Computed values

We ran r2SCAN meta-GGA on the beta-Sn<sub>3</sub>N<sub>4</sub>(0001) surface (5.2 Å thick) and found that its ⟨d<sub>NN</sub>⟩ is 2.005 Å, its extent of the slab's atomic coordinates along the surface normal is 4.611 Å and its closest atom–atom distance is 1.941 Å.